DFT results

* a single Rh adatom on Rh(111) with Mn in a quarter of its top layer: transition-state theory on PBEsol (remark: not checked against measurements; the added element's arrangement is assumed) rate per path of hopping in the easiest direction (25 °C) 1.8e+08 s⁻¹, rate per path of hopping in the easiest direction (100 °C) 1.2e+09 s⁻¹, rate per path of hopping in the easiest direction (250 °C) 9.5e+09 s⁻¹, rate per path of hopping in the easiest direction (400 °C) 3e+10 s⁻¹
* Cu/Nb(2 ML)/W(110) (single adatom, pseudomorphic film): transition-state theory on PBEsol with r2SCAN+rVV10's prefactor (remark: not checked against measurements; the added element's arrangement is assumed) rate per path of hopping in the easiest direction (25 °C) 2.8e+07 s⁻¹, rate per path of hopping in the easiest direction (100 °C) 2.4e+08 s⁻¹, rate per path of hopping in the easiest direction (250 °C) 2.7e+09 s⁻¹, rate per path of hopping in the easiest direction (400 °C) 1.1e+10 s⁻¹
* B monomer on Cu(111): transition-state theory on RPBE with r2SCAN+rVV10's prefactor (remark: the same calculation in r2SCAN+rVV10 missed its lab check on barriers) rate per path of hopping in the easiest direction (25 °C) 2.8e+11 s⁻¹
* a single Cu adatom on Mo(110) with Pb in a quarter of its top layer: transition-state theory on r2SCAN+rVV10 (remark: not checked against measurements; the added element's arrangement is assumed) rate per path of hopping in the easiest direction (25 °C) 0.41 s⁻¹, rate per path of hopping in the easiest direction (100 °C) 190 s⁻¹, rate per path of hopping in the easiest direction (250 °C) 200000 s⁻¹, rate per path of hopping in the easiest direction (400 °C) 9.7e+06 s⁻¹
* a single Ir adatom on Ru(0001): transition-state theory on PBEsol with r2SCAN+rVV10's prefactor (remark: the same calculation in r2SCAN+rVV10 missed its lab check on barriers) rate per path of hopping in the easiest direction (25 °C) 1200 s⁻¹, rate per path of hopping in the easiest direction (100 °C) 90000 s⁻¹, rate per path of hopping in the easiest direction (250 °C) 1.2e+07 s⁻¹, rate per path of hopping in the easiest direction (400 °C) 1.9e+08 s⁻¹
* a single Co adatom on Co(0001): transition-state theory on RPBE (remark: the same calculation in r2SCAN+rVV10 missed its lab check on barriers; only a scale, as the barrier is under 3 kT) rate per path of hopping in the easiest direction (250 °C) 1.5e+11 s⁻¹, rate per path of hopping in the easiest direction (400 °C) 2.8e+11 s⁻¹
* single Ru adatom on Ta(110) with 0.25 ML Cr substituted into the top layer: transition-state theory on PBEsol (remark: not checked against measurements; the added element's arrangement is assumed) rate per path of hopping in the easiest direction (25 °C) 1.3e-10 s⁻¹, rate per path of hopping in the easiest direction (100 °C) 3.7e-06 s⁻¹, rate per path of hopping in the easiest direction (250 °C) 0.45 s⁻¹, rate per path of hopping in the easiest direction (400 °C) 290 s⁻¹
* Mo/TiN(111) (Ti-terminated, clean), single adatom: transition-state theory on r2SCAN+rVV10 with rev-vdW-DF2's prefactor (remark: this method missed its lab check on barriers; the program warned about an electronic state; the slab's magnetism may be an artefact) rate per path of hopping in the easiest direction (25 °C) 1.4e+09 s⁻¹, rate per path of hopping in the easiest direction (100 °C) 6.4e+09 s⁻¹, rate per path of hopping in the easiest direction (250 °C) 3.6e+10 s⁻¹, rate per path of hopping in the easiest direction (400 °C) 9.2e+10 s⁻¹
* single Ru atom adsorbed on the pristine β-Si3N4(0001) surface: transition-state theory on PBEsol with r2SCAN+rVV10's prefactor (remark: the same calculation in r2SCAN+rVV10 missed its lab check on barriers; assumes that the spin changes freely along the path; the surface is metastable, as it has a lower form) rate per path of hopping in the easiest direction (25 °C) 5e-28 s⁻¹, rate per path of hopping in the easiest direction (100 °C) 5.2e-20 s⁻¹, rate per path of hopping in the easiest direction (250 °C) 7.2e-11 s⁻¹, rate per path of hopping in the easiest direction (400 °C) 8.4e-06 s⁻¹
* Ru monomer on Ir(111): transition-state theory on RPBE with r2SCAN+rVV10's prefactor (remark: the same calculation in r2SCAN+rVV10 missed its lab check on barriers; functionals disagree on its spin) rate per path of hopping in the easiest direction (25 °C) 4.5e+07 s⁻¹, rate per path of hopping in the easiest direction (100 °C) 4e+08 s⁻¹, rate per path of hopping in the easiest direction (250 °C) 4.7e+09 s⁻¹, rate per path of hopping in the easiest direction (400 °C) 1.9e+10 s⁻¹
* a single W adatom on monolayer WS2: transition-state theory on PBEsol with r2SCAN+rVV10's prefactor (remark: the same calculation in r2SCAN+rVV10 missed its lab check on barriers; the adatom is metastable, as it's lower once it enters or rearranges the surface) rate per path of hopping in the easiest direction (25 °C) 480 s⁻¹, rate per path of hopping in the easiest direction (100 °C) 51000 s⁻¹, rate per path of hopping in the easiest direction (250 °C) 1e+07 s⁻¹, rate per path of hopping in the easiest direction (400 °C) 1.9e+08 s⁻¹
* Au monomer on Al(111): transition-state theory on r2SCAN+rVV10 (remark: this method missed its lab check on barriers) rate per path of hopping in the easiest direction (25 °C) 7.7e+09 s⁻¹, rate per path of hopping in the easiest direction (100 °C) 2.2e+10 s⁻¹